formula  space group  functional  result
TlTbP2Se6  P21  r²SCAN+rVV10  n(Tl 6s) per atom summed over filled states 2.0; Tl 6s-band center vs. VBM (occupied states) -4.06 eV; n(Tl 6p) per atom summed over filled states 1.0; n(Tb 5d) per atom summed over filled states 1.8; n(P 3p) per atom summed over filled states 3.0; n(Se 4p) per atom summed over filled states 4.4
Ca3ScSe4 (calcium scandium selenide)  P4/mmm  r²SCAN  n(Sc 3d) per atom summed over filled states 1.8; DOS-weighted average of E − EF over occupied Sc 3d states -2.93 eV; n(Se 4p) per atom summed over filled states 5.3; DOS-weighted average of E − EF over occupied Se 4p states -4.35 eV
YNiAl2 intermetallic  Pnma  r²SCAN  n(Y 4d) per atom summed over filled states 2.2; DOS-weighted average of E − EF over occupied Y 4d states -2.21 eV; n(Ni 3d) per atom summed over filled states 8.9; DOS-weighted average of E − EF over occupied Ni 3d states -2.23 eV; n(Al 3p) per atom summed over filled states 2.3; DOS-weighted average of E − EF over occupied Al 3p states -2.91 eV
β-Tl  -  r²SCAN  n(Tl 6s) per atom summed over filled states 1.6; DOS-weighted average of E − EF over occupied Tl 6s states -5.73 eV; n(Tl 6p) per atom summed over filled states 1.5; DOS-weighted average of E − EF over occupied Tl 6p states -3.19 eV
MnRh5Al4  P4/mmm  r²SCAN  n(Mn 3d) per atom summed over filled states 5.5; DOS-weighted average of E − EF over occupied Mn 3d states -2.73 eV; n(Rh 4d) per atom summed over filled states 8.5; DOS-weighted average of E − EF over occupied Rh 4d states -3.17 eV; n(Al 3p) per atom summed over filled states 2.1; DOS-weighted average of E − EF over occupied Al 3p states -4.51 eV
Ag2CuGeSe4  I-4  r²SCAN  n(Ag 4d) per atom summed over filled states 9.8; DOS-weighted average of E − EF over occupied Ag 4d states -3.56 eV; n(Cu 3d) per atom summed over filled states 9.6; DOS-weighted average of E − EF over occupied Cu 3d states -2.11 eV; n(Ge 4s) per atom summed over filled states 1.3; DOS-weighted average of E − EF over occupied Ge 4s states -9.69 eV
MgMnAs  P4/nmm  r²SCAN  n(Mn 3d) per atom summed over filled states 5.8; DOS-weighted average of E − EF over occupied Mn 3d states -3.05 eV; n(As 4s) per atom summed over filled states 1.7; DOS-weighted average of E − EF over occupied As 4s states -12.26 eV; n(As 4p) per atom summed over filled states 4.6; DOS-weighted average of E − EF over occupied As 4p states -4.27 eV
Rb2TlAlSb2 (rubidium thallium aluminum antimonide)  Ibam  r²SCAN+rVV10  n(Sb 5s) per atom summed over filled states 1.6; Sb 5s-band center vs. VBM (occupied states) -8.93 eV; n(Sb 5p) per atom summed over filled states 3.9; Sb 5p-band center vs. VBM (occupied states) -2.19 eV
Ti4Nb2Al3C3 (titanium niobium aluminum carbide)  C2/c  r²SCAN  n(C 2p) per atom summed over filled states 3.3; DOS-weighted average of E − EF over occupied C 2p states -3.83 eV
Na4LiBiO5 (sodium lithium bismuth oxide)  C2/m  r²SCAN  n(Bi 6s) per atom summed over filled states 1.0; Bi 6s-band center vs. VBM (occupied states) -8.12 eV; n(Bi 6p) per atom summed over filled states 1.2; Bi 6p-band center vs. VBM (occupied states) -3.25 eV; n(O 2p) per atom summed over filled states 5.2; O 2p-band center vs. VBM (occupied states) -1.24 eV
Pa5Zr intermetallic  C2/m  r²SCAN  n(Pa 6d) per atom summed over filled states 2.9; DOS-weighted average of E − EF over occupied Pa 6d states -1.89 eV; n(Pa 5f) per atom summed over filled states 1.6; DOS-weighted average of E − EF over occupied Pa 5f states -0.94 eV; n(Zr 4d) per atom summed over filled states 2.8; DOS-weighted average of E − EF over occupied Zr 4d states -1.32 eV
Ca2RhSi (calcium rhodium silicide)  R3m  r²SCAN+rVV10  n(Rh 4d) per atom summed over filled states 8.7; DOS-weighted average of E − EF over occupied Rh 4d states -2.79 eV; n(Si 3p) per atom summed over filled states 3.3; DOS-weighted average of E − EF over occupied Si 3p states -2.96 eV
Cu2FeInS4  I-42m  r²SCAN  n(In 5p) per atom summed over filled states 1.6; n(S 3p) per atom summed over filled states 4.9; S 3p-band center vs. VBM (occupied states) -3.88 eV
TiCu2P2 (titanium copper phosphide)  P63/mmc  r²SCAN  n(Ti 3d) per atom summed over filled states 3.0; DOS-weighted average of E − EF over occupied Ti 3d states -2.51 eV; n(Cu 3d) per atom summed over filled states 9.7; DOS-weighted average of E − EF over occupied Cu 3d states -3.94 eV; n(P 3p) per atom summed over filled states 4.1; DOS-weighted average of E − EF over occupied P 3p states -4.55 eV
CaYPt2 intermetallic  Amm2  r²SCAN  n(Y 4d) per atom summed over filled states 1.9; DOS-weighted average of E − EF over occupied Y 4d states -2.88 eV; n(Pt 5d) per atom summed over filled states 9.3; DOS-weighted average of E − EF over occupied Pt 5d states -3.16 eV
LaAgZnF6 (lanthanum silver zinc fluoride)  P42nm  r²SCAN  n(Zn 3d) per atom summed over filled states 10; Zn 3d-band center vs. VBM (occupied states) -4.16 eV; n(F 2p) per atom summed over filled states 5.6; F 2p-band center vs. VBM (occupied states) -3.83 eV